DFT results

Q: What does r2SCAN molecular dynamics give for one impact of a neutral 25 eV Ne atom on clean (100) surface of silicon with buckled dimers in a p(2×2) arrangement (arriving at 90° to the surface plane, directed at a point 0.1 Å from the highest silicon atom, line of approach 0.10 Å from top Si and 1.82 Å from Si 1.4 Å down from the top, target at 0 K, depths beneath the host's outermost atom, negative toward the vacuum) (remark: one trajectory, not a mean)?
A: The projectile kinetic energy Ek at time 0.8 fs is 24.95 eV, the projectile kinetic energy Ek at time 5.1 fs is 24.68 eV, the projectile kinetic energy Ek at time 9.3 fs is 23.30 eV, the projectile kinetic energy Ek at time 13.8 fs is 17.81 eV, the projectile kinetic energy Ek at time 17.1 fs is 5.51 eV and the projectile kinetic energy Ek at time 29.6 fs is 0.69 eV.